Calculated properties

formula; symmetry; functional; remark; energy of mixing ΔE_mix (reference states: GeO2 and WO2, both in space group P42/mnm) [meV per atom]
W3GeO8; Immm; PBEsol; doubtful: the cell and its end members may not have kept one structure; 89.70